Simulation summary

According to PET-OMat-S (machine-learned potential), trigonal PbSn2SSe2 [P-3m1, trigonal] has an elastic modulus C44 of 39.33 GPa, a Poisson's ratio (Hill) of 0.294, a polycrystalline longitudinal elastic wave velocity v_l of 3.543 km s⁻¹, an aggregate shear-wave velocity V_S of 1.913 km s⁻¹ and a Debye characteristic temperature from elastic data of 210.6 K.
At the DFT (PBEsol) level, the (11-20) rhombohedral copper aluminium ditelluride surface [R-3m, rhombohedral] (5.9 Å slab) shows a mean distance to the closest neighbouring atom of 2.691 Å, a distance between the top and bottom atomic planes of the slab of 3.909 Å and a minimum distance between any two atoms of 2.608 Å.
At the DFT (PBE) level, the Vac_Se[0] defect in trigonal Hg3Zn3Se3Te2S [P31m, trigonal] (cell size N_atoms = 36) shows a calculated maximum gap around the Fermi energy of 0.580 eV and a calculated HOMO-LUMO energy gap ΔE_HL of 0.580 eV.
At the DFT (PBEsol) level, monoclinic Na3LiC2O6 [Cm, monoclinic] (remark: doubtful: it includes the strain energy of another functional's geometry) shows a mixing energy relative to Na2CO3 and Li2CO3 in the C2/m structure of 24.97 meV per atom.
According to PW91, the (110) orthorhombic ordered Sn0.5Si0.5O2 surface [C222_1, orthorhombic] (10.2 Å slab) has a calculated energy gap of 2.47 eV.
According to DFT (PBEsol), the Bi_Mg defect in rhombohedral MgZnSi2O6 [R3, rhombohedral] (sublattice concentration 1/4) has a calculated maximum gap around the Fermi energy of 3.355 eV and a calculated HOMO-LUMO energy gap ΔE_HL of 0.000 eV.
According to SevenNet-0 (machine-learned potential), the (001) surface of GeSiO4 [P21] (14.3 Å film) has a surface energy γ of 1.44 J/m².
According to DFT (PBE), a two-dimensional structure of gallium monosulfide has a conduction band minimum below the vacuum level of 3.93 eV.
According to WC, a two-dimensional structure of monoclinic ScBi2SbTe6 [Cm, monoclinic] (1L) has a harmonic average of the effective mass of holes over crystal directions of 0.800 m₀.
At the HSE06 hybrid DFT level, the (11-20) trigonal Al2BAs3 surface [P3m1, trigonal] (3.8 Å slab) shows a conduction band minimum below the vacuum level of 3.63 eV.
According to r2SCAN+rVV10, cubic Cu4OSe [P-43m, cubic] has a harmonic average of the effective mass of holes over crystal directions of 0.487 m₀.
According to HSE06@PBE, the (010) monoclinic Al2InGa2P3As2 surface [Cm, monoclinic] (8.0 Å slab) has a calculated energy gap of 1.98 eV.
According to DFT (PBE), the (001) marcasite iron ditelluride surface [Pnnm, orthorhombic] (3.9 Å slab) (remark: doubtful) has a workfunction of 4.62 eV.
At the PBE+D3(BJ) level, monoclinic NbTaS3Se [Pm, monoclinic] (remark: doubtful) shows an electronic density of states near the Fermi level (within about 0.4 eV) of 0.645 states/eV per atom.
According to DFT (PBEsol), the (100) orthorhombic PtNi2Al3 surface [Cmmm, orthorhombic] (6.2 Å slab) has an electronic density of states near the Fermi level (within about 0.2 eV) of 0.460 states/eV per atom.
According to PBE0@PBE, the Vac_Se[0] defect (site 4 of 4) in orthorhombic ordered W0.75Mo0.25Se2 [Pmm2, orthorhombic] (cell size N_atoms = 24) has a calculated maximum gap around the Fermi energy of 1.776 eV and a calculated HOMO-LUMO energy gap ΔE_HL of 1.776 eV.